Simulation summary

## amorphous HfO2 with 6.7 OH per nm², reaction [C2H2N3]* + HfCp(NMe2)3 → NMe2* + [C2H2N3]Hf(C5H5)(NMe2)2* (HfCp(NMe2)3 = (cyclopentadienyl)tris(dimethylamido)hafnium) at a full inhibitor layer of 1,2,4-triazole (bound by triazole + OH* → C2H2N3* + H2O; 4.2 per nm²), 1.19 nm² cell
ωB97M-V//r2SCAN+rVV10 results
remark: not checked against measurements; an unconfirmed saddle; one patch of a glass that a learned potential made
saddle-point energy relative to the isolated reactants: 0.81 eV
reaction barrier from the adsorbed state: 1.95 eV

## bare Ru(0001) surface, reaction [C4H10O3Si]H* + Hf(NMe2)4 → [C4H10O3Si]Hf(NMe2)3* + HNMe2 (Hf(NMe2)4 = tetrakis(dimethylamido)hafnium) at a full inhibitor layer of butyltrihydroxysilane (bound by Si(nBu)(OH)3 → SiC4H11O3* + ½ H2; 5.1 per nm²), less one molecule per cell,, A = 1.57 nm² per cell
r2SCAN+rVV10 results
remark: not checked against measurements; the reference layer relaxed to a lower form
saddle-point energy relative to the isolated reactants: 0.41 eV
reaction barrier from the adsorbed state: 1.04 eV

## bare W(110) surface, reaction [C4H9S]* + HfCp2Cl2 → Cl* + [C4H9S]Hf(C5H5)2Cl (HfCp2Cl2 = dichlorobis(cyclopentadienyl)hafnium) at a full inhibitor layer of butanethiol (bound by BuSH → C4H9S* + ½ H2; 6.1 per nm²), less one molecule per cell,, A = 1.48 nm² per cell
r2SCAN+rVV10 results
remark: not checked against measurements; from a constrained structure, not a true saddle; the reference layer relaxed to a lower form
saddle-point energy relative to the isolated reactants: 4.34 eV
reaction barrier from the adsorbed state: 4.97 eV

## disordered RuO2 layer on Ru(0001), with 3.8 OH per nm² (a model of ruthenium's native oxide), reaction O-H* + AlMe3 → O-AlMe2* + CH4 (AlMe3 = trimethylaluminium), A = 1.57 nm² per cell
optB88-vdW//r2SCAN+rVV10 results
remark: r2SCAN+rVV10 missed its lab check on barriers; a higher saddle may lie on the way; its electronic state is in doubt; one patch of a glass that a learned potential made; the reference surface relaxed to a lower form
saddle-point energy relative to the isolated reactants: -1.59 eV

## amorphous SiO2 after drying, with exposed, strained Si and a free OH coverage of 1.4 per nm², reaction HfCl4 → HfCl3* + Cl* at a full inhibitor layer of (dimethylamino)trimethylsilane (bound by SiMe3(NMe2) → SiC3H9* + C2H6N*; 0.7 per nm²), A = 1.45 nm² per cell
HSE06-D3(BJ)//r2SCAN+rVV10 results
remark: not checked against measurements; one patch of a glass that a learned potential made; the slab has a lower form
saddle-point energy relative to the isolated reactants: -0.27 eV
reaction barrier from the adsorbed state: 0.80 eV
ΔETS = ETS(with inhibitor) − ETS(without inhibitor), best site on each surface: 0.83 eV
E(adsorbed products) − E(separated reactants): -1.53 eV

## hydroxylated rutile SnO2(110) surface, terminal OH density 4.7 nm⁻² and bridging OH density 4.7 nm⁻², reaction Ru(tmm)(CO)3 → Ru(tmm)(CO)2* + CO (Ru(tmm)(CO)3 = tricarbonyl(trimethylenemethane)ruthenium) at a full inhibitor layer of (dimethylamino)trimethylsilane (bound by SiMe3(NMe2) + H* → SiC3H9* + C2H7N; 2.3 per nm²), less one molecule per cell,, A = 1.29 nm² per cell
HSE06-D3(BJ)//r2SCAN+rVV10 results
remark: not checked against measurements; an unconfirmed saddle; sensitive to the slab's thickness
saddle-point energy relative to the isolated reactants: 1.09 eV
reaction barrier from the adsorbed state: 1.85 eV
ΔETS = ETS(with inhibitor) − ETS(without inhibitor), best site on each surface: 0.03 eV

## wurtzite-phase ZnO(0001) hydroxylated to a coverage of 5.6 bridge-bonded OH per nm², reaction [C6H6N]* + MoCl5 → Cl* + [C6H6N]MoCl4 at a full inhibitor layer of aniline (bound by aniline + OH* → C6H6N* + H2O; 4.9 per nm²), less one molecule per cell,, A = 1.44 nm² per cell
HSE06-D3(BJ)//r2SCAN+rVV10 results
remark: not checked against measurements; from a constrained structure, not a true saddle; the polar slab has an unscreened field; the reference layer relaxed to a lower form
saddle-point energy relative to the isolated reactants: 0.03 eV

## clean TiN (100) facet, reaction [C9H15N2]* + Ru(tmm)(CO)3 → [C9H15N2]Ru(tmm)(CO)2* + CO (Ru(tmm)(CO)3 = tricarbonyl(trimethylenemethane)ruthenium) at a full inhibitor layer of 1,3-diisopropylimidazol-2-ylidene (bound by IiPr → C9H15N2* + ½ H2; 1.7 per nm²), less one molecule per cell,, A = 1.78 nm² per cell
r2SCAN+rVV10 results
remark: not checked against measurements; a lower path may exist; from a constrained structure, not a true saddle; other bonds change too; the true top may be higher
saddle-point energy relative to the isolated reactants: 1.50 eV
reaction barrier from the adsorbed state: 2.93 eV

## clean (010) surface of orthorhombic NiSi (Pnma, b < a and b < c), reaction Hf(NMe2)4 → C8H23HfN4* + H* (by C-H scission; Hf(NMe2)4 = tetrakis(dimethylamido)hafnium) at a full inhibitor layer of aniline (bound by aniline → C6H6N* + H*; 2.7 per nm²), A = 1.13 nm² per cell
r2SCAN+rVV10 results
remark: not checked against measurements; the slab has a lower form
saddle-point energy relative to the isolated reactants: 0.48 eV
reaction barrier from the adsorbed state: 1.54 eV
ΔETS = ETS(with inhibitor) − ETS(without inhibitor), best site on each surface: 2.91 eV
E(adsorbed products) − E(separated reactants): -1.00 eV

## amorphous Al2O3 with 7.2 OH per nm², reaction [C2H5S2]* + MoCl5 → Cl* + [C2H5S2]MoCl4 at a full inhibitor layer of 1,2-ethanedithiol (bound by ethanedithiol + OH* → C2H5S2* + H2O; 2.7 per nm²), 1.11 nm² cell
optB88-vdW//r2SCAN+rVV10 results
remark: not checked against measurements; an unconfirmed saddle; one patch of a glass that a learned potential made; the slab has a lower form
saddle-point energy relative to the isolated reactants: -1.24 eV
reaction barrier from the adsorbed state: 0.22 eV

## Si0.5Ge0.5(100), with OH on each dimer's Si and H on its Ge, on alternate sides of the row, reaction O-H* + Hf(NMe2)4 → O-Hf(NMe2)3* + HNMe2 (Hf(NMe2)4 = tetrakis(dimethylamido)hafnium) at a full inhibitor layer of (dimethylamino)trimethylsilane (bound by SiMe3(NMe2) + H* → SiC3H9* + C2H7N; 3.3 per nm²), less one molecule per cell,, 1.22 nm² cell
optB88-vdW//r2SCAN+rVV10 results
remark: not checked against measurements; from a constrained structure, not a true saddle; one random arrangement of the alloy
saddle-point energy relative to the isolated reactants: -0.90 eV
reaction barrier from the adsorbed state: 0.16 eV

## amorphous WO3 with 4.1 OH/nm² (model of the native oxide on W), reaction O-H* + MoCl5 → O-MoCl4* + HCl at a full inhibitor layer of acetic acid (bound by AcOH + OH* → C2H3O2* + H2O; 3.4 per nm²), less one molecule per cell,, A = 1.46 nm² per cell
rev-vdW-DF2//r2SCAN+rVV10 results
remark: not checked against measurements; an unconfirmed saddle; may be too low, as electrons probably enter the slab's coarsely sampled conduction band; one patch of a glass that a learned potential made
saddle-point energy relative to the isolated reactants: 0.44 eV
reaction barrier from the adsorbed state: 1.39 eV
ΔETS = ETS(with inhibitor) − ETS(without inhibitor), best site on each surface: 0.55 eV

## bare TaN(100) (cubic, distorted), reaction [C4H9O3P]H* + MoCl5 → [C4H9O3P]MoCl4* + HCl at a full inhibitor layer of butylphosphonic acid (bound by BuPO3H2 → PC4H10O3* + ½ H2; 5.2 per nm²), A = 1.54 nm² per cell
optB88-vdW//r2SCAN+rVV10 results
remark: not checked against measurements; the ideal slab's distortion is peculiar to this cell
saddle-point energy relative to the isolated reactants: 0.93 eV
E(adsorbed products) − E(separated reactants): 0.92 eV
reaction energy from the separated reactants to the separated products: 0.09 eV

## Mo native oxide, modeled as a-MoO3 with 4.1 OH/nm², reaction Ru(EtCp)2 → C14H17Ru* + H* (by C-H scission; Ru(EtCp)2 = bis(ethylcyclopentadienyl)ruthenium) at a full inhibitor layer of butylphosphonic acid (bound by BuPO3H2 + OH* → PC4H10O3* + H2O; 3.4 per nm²), A = 1.46 nm² per cell
r2SCAN+rVV10 results
remark: not checked against measurements; a structure isn't fully relaxed; from a constrained structure, not a true saddle; one patch of a glass that a learned potential made
saddle-point energy relative to the isolated reactants: 1.63 eV
reaction barrier from the adsorbed state: 2.40 eV
ΔETS = ETS(with inhibitor) − ETS(without inhibitor), best site on each surface: 1.58 eV

## bare Mo(110) surface, reaction [C4H9O3P]H* + MoF6 → [C4H9O3P]MoF5* + HF at a full inhibitor layer of butylphosphonic acid (bound by BuPO3H2 → PC4H10O3* + ½ H2; 5.9 per nm²), less one molecule per cell,, A = 1.54 nm² per cell
r2SCAN+rVV10 results
remark: not checked against measurements; from a constrained structure, not a true saddle; the reference layer relaxed to a lower form; the top may be a constrained point on the way into the layer
saddle-point energy relative to the isolated reactants: -1.08 eV

## bare Rh(111) surface, reaction Hf(NMe2)4 → Hf(NMe2)3* + NMe2* (Hf(NMe2)4 = tetrakis(dimethylamido)hafnium) at a full inhibitor layer of butanethiol (bound by BuSH → C4H9S* + ½ H2; 7.0 per nm²), less one molecule per cell,, A = 0.99 nm² per cell
r2SCAN+rVV10 results
remark: not checked against measurements; a surface atom is drawn up, over an unknown barrier; from a constrained structure, not a true saddle; r2SCAN+rVV10's magnetism here may be an artefact; the reference layer relaxed to a lower form
saddle-point energy relative to the isolated reactants: 5.33 eV
reaction barrier from the adsorbed state: 5.97 eV
ΔETS = ETS(with inhibitor) − ETS(without inhibitor), best site on each surface: 8.57 eV

## bare Cu(111) surface, reaction [C6H6N]* + Ru(acac)2(CO)2 → acac* + [C6H6N]Ru(acac)(CO)2 (Ru(acac)2(CO)2 = bis(acetylacetonato)dicarbonylruthenium) at a full inhibitor layer of aniline (bound by aniline → C6H6N* + ½ H2; 5.4 per nm²), A = 1.48 nm² per cell
rev-vdW-DF2//r2SCAN+rVV10 results
remark: not checked against measurements; a surface atom is drawn up, over an unknown barrier; from a constrained structure, not a true saddle
saddle-point energy relative to the isolated reactants: 2.60 eV
reaction barrier from the adsorbed state: 3.06 eV

## bare Pt(111) surface, reaction HfCl4 → HfCl3* + Cl* at a full inhibitor layer of pyridine (bound by pyridine → C5H4N* + ½ H2; 4.2 per nm²), A = 1.67 nm² per cell
rev-vdW-DF2//r2SCAN+rVV10 results
remark: not checked against measurements; the inhibitors move aside, over an unknown barrier
saddle-point energy relative to the isolated reactants: 1.36 eV
reaction barrier from the adsorbed state: 1.77 eV
ΔETS = ETS(with inhibitor) − ETS(without inhibitor), best site on each surface: 2.56 eV
E(adsorbed products) − E(separated reactants): 1.36 eV